monoclinic TiTaAl6 (space group C2/m, monoclinic), -1% biaxial strain in the (001) plane; optB88-vdW; calculated energy band gap: 0.00 eV